Calculated properties

rock-salt scandium monoselenide
functional: PBEsol
formation energy: -1.68 eV atom⁻¹

Ba3Bi4Li4 (Immm)
functional: r²SCAN+rVV10
theoretical density: 6.39 g/cc
energy relative to competing phases: -9 meV per atom
cohesive energy: 3.07 eV atom⁻¹
total DOS at the Fermi energy: 0.14 per eV per atom

B2La3N3Rh2 (I4/mmm)
functional: r2SCAN
formation energy: -1.31 eV atom⁻¹

Ag2CdGeTeSe3 (P1)
functional: HSE06
calculated smallest direct band-gap energy Eg,dir: 1.18 eV